r²SCAN+rVV10 predicts that a Ti atom (in Br2HOTi; bonded to O and 2 Br, and to 2 O of the surface) of the adsorbed product of the step O-TiBr3* + H2O → O-TiBr2(OH)* + HBr (earlier: TiBr4 binds at O-H and loses Br as HBr) on hydroxylated anatase TiO$_{2}$(001) at a terminal OH coverage of 4.7 nm⁻² (coverage 0.78 per nm²) (remark: the real surface's full reconstruction is left out; the product may have lower forms) has a bond length Ti-O of 2.03 Å, a bond length Ti-Br of 2.36 Å, a shortest bond length Ti-O (to the surface) of 1.80 Å, a longest bond length Ti-O (to the surface) of 1.97 Å and a height above the adsorbate-free surface's top heavy atom of 0.8 Å.